Computed values

Formula, Case, Functional, Remark, Result
"AsH3 on H-terminated Si(111), all top-layer Si dangling bonds capped by H", "coverage 0.87 per nm², intact", RPBE-D3//r2SCAN+rVV10, not checked against measurements, adsorption energy (negative if bound) -0.15 eV
RuCpEt(CO)2 adsorbed on α-cristobalite SiO2(101) with 4.9 single silanols per nm², "coverage 0.61 per nm², intact", RPBE-D3//r2SCAN+rVV10, the same calculation in r2SCAN+rVV10 missed its lab check, adsorption energy (negative if bound) -0.70 eV
PF3 adsorbed on the Rh(111) surface precovered with 6.0 × 10^14 N atoms/cm², 1.01 nm² cell, optB88-vdW//rev-vdW-DF2, the same calculation in rev-vdW-DF2 missed its lab check on clean surfaces; the layer rearranges into a lower form than its reference, adsorption energy (negative if bound) -1.71 eV; change in adsorption energy from the clean surface (positive if weaker) 0.10 eV
"SiMe4 adsorbed on AlN(0001), with NH2 on three in four of the top Al atoms and NH3 on the rest", "coverage 1.00 per nm², intact", RPBE-D3//r2SCAN+rVV10, not checked against measurements; the slab has an unscreened polarization field, adsorption energy (negative if bound) -0.42 eV
MoO2I2 adsorbed on Mo(110) precovered with 10.7 H per nm², 1.12 nm² cell, rev-vdW-DF2, this method missed its lab check on clean surfaces; it may split as it lands, adsorption energy (negative if bound) -4.54 eV; change in adsorption energy from the clean surface (positive if weaker) 1.74 eV
"NF3/α-Al2O3(0001) adsorption system, fluorinated surface with 15.3 bridging fluorine atoms/nm²", "coverage 0.73 per nm², intact", r2SCAN+rVV10, not checked against measurements, adsorption energy (negative if bound) -0.19 eV
adsorbed SiH4 on the Ni/Si-terminated (111) surface of NiSi at a cyclopentadienyl precoverage of 1.9 nm⁻², 1.54 nm² cell, r2SCAN+rVV10//rev-vdW-DF2, the same calculation in rev-vdW-DF2 missed its lab check on clean surfaces, adsorption energy (negative if bound) -0.24 eV
adsorbed SiF3N(CH3)2 on Si–Ti-terminated C54-TiSi2(131) (lattice constants ordered a < b < c), -, rev-vdW-DF2, this method missed its lab check, "adsorption energy (negative if bound) -1.09 eV; formation energy (against CH4(g), NH3(g), SiH4(g), HF(g) and H2(g)) -3.66 eV"
MoH2Cp2 adsorbed on Si-terminated tetragonal MoSi2(112), -, optB88-vdW//rev-vdW-DF2, "the same calculation in rev-vdW-DF2 missed its lab check; some starts fell apart, so it may be short-lived", "adsorption energy (negative if bound) -1.41 eV; formation energy (against Mo(s), CH4(g) and H2(g)) 10.37 eV"
Cr(CO)6 adsorbed on bare Ru(0001), "coverage 0.99 per nm², intact", vdW-DF2, "the same calculation in r2SCAN+rVV10 missed its lab check; at best metastable, as a reacted form is lower in r2SCAN+rVV10", adsorption energy (negative if bound) -0.57 eV
NH3 adsorbed at the bare (001) face of monoclinic WO3, "coverage 0.92 per nm², intact", rev-vdW-DF2//r2SCAN+rVV10, -, adsorption energy (negative if bound) -1.42 eV
"Mo(CO)6/hydroxylated m-ZrO2(-111), bridging OH density 4.5 nm⁻²", "coverage 0.75 per nm², intact", rev-vdW-DF2//r2SCAN+rVV10, not checked against measurements, adsorption energy (negative if bound) -0.51 eV